Computed values

Q: What does HSEsol give for hcp Ag in P63/mmc (+2% biaxial strain in the (11-20) plane)?
A: The density of electronic states g(E) within roughly 0.2 eV on either side of the Fermi level is 0.250 states/eV per atom, the average Fermi velocity is 14.57 10⁵ m/s, the energy relative to the unstrained structure is 4.427 meV per atom and the mean in-plane stress σ∥ (positive = tensile) is 2.178 GPa.